{"compound": "tetragonal SnPd₃ (100) surface", "space_group": "I4/mmm", "system": "thickness t = 4.1 Å", "method": "SOGGA", "remark": "doubtful: it includes the strain energy of another functional's geometry", "surface energy [J/m^2]": 1.7}